Simulation summary

Crystal, Symmetry, Case, Functional, Result
trigonal SrMn(PO4)2, "P-3, no. 147", -, r2SCAN+U, E_form -2.60 eV atom⁻¹
orthorhombic NaCe(CO3)2, "Pmc2_1, no. 26", -, r2SCAN meta-GGA, cell volume per atom 11.7 Å^3/atom
tetragonal NpCm2Si2, "P4/mbm, no. 127", -, r2SCAN meta-GGA, E_form -0.56 eV atom⁻¹
tetragonal Cs2NiPdF6, "P4/mmm, no. 123", element: Pd, PBEsol+U+V (U and V by linear response), PBEsol+U+V band gap 3.86 eV
hexagonal Ca3Pt11B4, "P6/mmm, no. 191", ISPIN = 1, r2SCAN meta-GGA, crystal density 13.76 g/cm³; cohesive energy (E_coh) 5.90 eV atom⁻¹; density of states at the Fermi level 0.28 per eV per atom
Ba2Cu2CoO2S2, I4/mmm, -, HSE06 hybrid DFT, computed bandgap energy 2.36 eV
cubic Cs3FeF6, "Fm-3m, no. 225", -, r2SCAN+U, E_form -2.92 eV atom⁻¹
tetragonal Li2RhF6, "P4_2/mnm, no. 136", -, r2SCAN meta-GGA, crystal density 3.99 g/cm³; formation energy with respect to competing phases -61 meV per atom; cohesive energy (E_coh) 3.97 eV atom⁻¹
cubic CsKPd2F6, "Fm-3m, no. 225", -, HSE06 hybrid DFT, net spin moment 0.00 Bohr magnetons per atom
monoclinic HgPdV2S4, "C2/m, no. 12", -, r2SCAN meta-GGA, E_form -0.77 eV atom⁻¹
tetragonal KInIBr, "P4/mmm, no. 123", -, DFT (PBE), E_form -1.10 eV atom⁻¹
rhombohedral Na2Au3Al, "R-3m, no. 166", -, r2SCAN meta-GGA, net spin moment 0.00 Bohr magnetons per atom
trigonal Sc2Ti2B5C, "P-3m1, no. 164", -, r2SCAN meta-GGA, net spin moment 0.00 Bohr magnetons per atom
Cs2AgScI6, Fm-3m, -, r2SCAN+rVV10, cell volume per atom 40.3 Å^3/atom
La2Fe5Ni12, R32, -, r2SCAN meta-GGA, net spin moment 1.05 Bohr magnetons per atom
Li6GeS, I41/amd, -, HSE06 hybrid DFT, computed smallest valence-to-conduction band separation at the same k-point 1.79 eV